Within PBE, a neutral Zr monovacancy (V_Zr) in orthorhombic ZrHfC2 (Pmmn) (pure-element reservoirs, 32-atom supercell) (remark: doubtful: it includes the strain energy of another functional's geometry) is found to have a formation energy of 8.80 eV. Within PBE, the (11-20) facet of hexagonal NiFe (P-6m2) (8.8 Å thick layer) is found to have a WF of 4.27 eV.